compound; space group; case; theory; substitution energy [eV]
MgSc3S; Pm-3m; Fe substituting for Mg, 1 in 8; PBEsol; 1.64